Computed values

Ba4ZnGa12Ge4P6 (I-43m), (100) surface
functional: r²SCAN
E_surf: 0.95 J/m2

TaMoCN (Cm)
functional: r²SCAN
density: 11.85 g cm⁻³
cohesive energy: 7.20 eV per atom
DOS(EF): 0.118 per eV per atom

tetragonal GeTe3 (P4/mmm, tetragonal)
functional: r²SCAN+rVV10
plasma frequency ωp along a: 7.96 eV
b-axis plasma frequency: 7.96 eV
ħω_p,c: 8.13 eV
max. eigenvalue of the ωp tensor: 8.13 eV

tetragonal ordered Ge0.5Si0.5S2 (I-4, tetragonal)
functional: HSE
V/N: 23.6 Å³ per atom